Simulation summary

Y2GeSnO7 (space group Cm), -1.5% biaxial strain in the (010) plane
functional: GGA-PBE
energy relative to the unstrained cell: 3.390 meV/atom
mean in-plane stress, positive in tension: -2.353 GPa

rhombohedral B₅P₃As₂ (space group R3m, no. 160), biaxial ε_∥ = +1%, (0001) plane
functional: MACE-MPA-0 (machine-learned potential)
energy relative to the unstrained cell: 2.890 meV/atom
mean in-plane stress, positive in tension: 3.635 GPa

BN (space group Fmm2), -3.6% biaxial strain in the (010) plane, other dimensions held
functional: rev-vdW-DF2
energy relative to the unstrained cell: 86.31 meV/atom
mean in-plane stress, positive in tension: -46.32 GPa

Pb2SnS2Se (space group Imm2), -2% uniaxial strain along [100]
functional: GGA-PBEsol
energy relative to the unstrained cell: 2.115 meV/atom
uniaxial stress, positive in tension: -1.247 GPa